Calculated properties

crystal & system & theory & remark & result \\
\hline
aniline adsorbed on bare NiSi(010), in the setting Pnma, whose b is the shortest axis & adsorbed as the whole molecule, 0.89 per square nanometre & vdW-DF2 & the thin slab distorts; the surface is metastable, as it has a lower form & shortest C-Si bond length between adsorbate and surface 2.06 Å \\
Ti(CH2)(CH3)Cp2 adsorbed on Si-terminated C54-TiSi2(111) & - & rev-vdW-DF2 & - & minimum adsorbate–surface C–Si distance 1.87 Å; minimum adsorbate–surface C–Ti distance 2.47 Å; longest Ti-C bond length in the adsorbate 2.43 Å; longest intra-adsorbate C-C bond length 1.42 Å \\
Cp adsorbed on Si-terminated tetragonal MoSi2(112) & - & rev-vdW-DF2 & the surface itself rearranges & minimum adsorbate–surface C–Si distance 1.96 Å; longest intra-adsorbate C-C bond length 1.56 Å \\
adsorbed CH$_{2}$CHCCH on Co/Si-terminated CoSi$_{2}$(110) & - & rev-vdW-DF2 & - & minimum adsorbate–surface C–Si distance 1.86 Å; minimum adsorbate–surface C–Co distance 2.10 Å; longest C-H bond length in the adsorbate 1.10 Å; longest intra-adsorbate C-C bond length 1.45 Å \\
Si-terminated NiSi$_{2}$(111) slab with adsorbed cyclo[C(CHCH$_{3}$)CHCHCHCH] & - & rev-vdW-DF2 & - & minimum adsorbate–surface C–Si distance 2.01 Å; longest intra-adsorbate C-C bond length 1.53 Å \\
CH3CH2CH2C adsorbed on Si-terminated Mo3Si(110) & - & rev-vdW-DF2 & - & minimum adsorbate–surface C–Si distance 1.91 Å; minimum adsorbate–surface C–Mo distance 2.11 Å; longest intra-adsorbate C-C bond length 1.54 Å \\
surface-bound CCN on silicon-terminated NbSi$_{2}$(10-12) & - & rev-vdW-DF2 & the surface itself rearranges & minimum adsorbate–surface C–Si distance 1.89 Å; minimum adsorbate–surface C–Nb distance 2.26 Å; minimum adsorbate–surface N–Si distance 1.81 Å; minimum adsorbate–surface N–Nb distance 2.19 Å; internal C-C bond length of the adsorbate 1.44 Å; C-N bond length of the adsorbed species 1.35 Å \\
CH3C(CH)O adsorbed on Si-terminated MnP-type RhSi(011) (axes b < a < c) & - & rev-vdW-DF2 & - & minimum adsorbate–surface C–Si distance 1.98 Å; minimum adsorbate–surface C–Rh distance 2.16 Å; minimum adsorbate–surface O–Si distance 1.77 Å; longest C-H bond length in the adsorbate 1.10 Å; longest intra-adsorbate C-C bond length 1.49 Å; C-O bond length of the adsorbed species 1.32 Å \\
surface-bound CHCHCH on silicon-terminated TaSi$_{2}$(10-12) & - & rev-vdW-DF2 & - & minimum adsorbate–surface C–Si distance 1.83 Å; minimum adsorbate–surface C–Ta distance 2.40 Å; C-H bond length of the adsorbed species 1.10 Å; longest intra-adsorbate C-C bond length 1.42 Å \\